Calculated properties

Compound & Symmetry & Method & Result \\
\hline
MgPtO$_3$ & No. 63 & HSE06 & minimum optical phonon frequency ω$_{min}$ at the Γ point (imaginary modes negative) 76.44 cm-1 \\
RbYIn$_2$Br$_6$ & No. 146 & SevenNet-0 (machine-learned potential) & minimum optical phonon frequency ω$_{min}$ at the Γ point (imaginary modes negative) 26.24 cm-1 \\
Be$_3$CdZn$_2$Se$_6$ & No. 156 & PET-OMat-S (machine-learned potential) & minimum optical phonon frequency ω$_{min}$ at the Γ point (imaginary modes negative) 28.88 cm-1; average κ$_L$ at 300 K 5.321 W m-1 K-1; lattice thermal conductivity perpendicular to the c axis at 300 K 6.849 W m-1 K-1; κ$_{ph}$ ∥ c at 300 K 2.264 W m-1 K-1; mean κ$_{lat}$ of the monoisotopic crystal at T = 300 K 5.646 W m-1 K-1 \\
SnGe2Pb2 & Imm2 & PET-MAD-S 1.6 (machine-learned potential) & minimum optical phonon frequency ω$_{min}$ at the Γ point (imaginary modes negative) 19.43 cm-1 \\